Simulation summary

Formula  Space group  Functional  Density [g/cm³]  Energy above competing phases [meV/atom]  Cohesive energy [eV/atom]  States at Fermi level [per eV per atom]
tetragonal HfNi$_{2}$Si$_{3}$  I4/mmm  r2SCAN meta-GGA  7.65  -4  5.61  0.30
YRhGe2  Immm  r2SCAN meta-GGA  7.44  -13  5.23  0.25